Computed values

r²SCAN+U predicts that KCoO₂ in R-3m, rhombohedral has a formation energy of -1.36 eV/atom.
r²SCAN gives Y2SnTe in R-3m a formation energy of -1.27 eV/atom.